Simulation summary

trigonal VTiZrN₃ (space group P3m1), under uniaxial strain of +1.6% in the [11̄00] direction by LDA => DOS within ~0.2 eV of EF 0.526 states/eV per atom
rhombohedral AlLuSc₂O₆ (space group R3) by r2SCAN => volume 11.3 Å³ per atom
HfTiSe4, sheet, +2% uniaxial strain along a shortest lattice vector by PBE => E_strain 2.373 meV/atom, uniaxial stress (tension positive) 1.126 N/m
monoclinic CuNi (space group C2/m), under +3.6% shear between [001] and [010] by PW91 => DOS within ~0.2 eV of EF 1.082 states/eV per atom, ⟨vF⟩ 2.376 10⁵ m/s, spin polarization near EF -42.36 %, max. atomic spin moment ms 0.221 μB